Simulation summary

1. double perovskite Ba2YSbO6 in Fm-3m, no. 225, substitutional manganese impurity at the antimony site (MnSb): HSE transition level ε(+/2+) measured from the VBM 0.07 eV, transition level ε(+/2+) measured down from the CBM 5.65 eV, transition level ε(0/+) measured from the VBM 0.34 eV, transition level ε(0/+) measured down from the CBM 5.39 eV, transition level ε(−/0) measured from the VBM 0.65 eV, transition level ε(−/0) measured down from the CBM 5.07 eV
2. CaF2-type NiSi2, Nb at infinite dilution: r²SCAN (remark: it replaces Si; with a chemical potential of -0.1 eV for the replaced atom) enthalpy of solution from the pure element 0.45 eV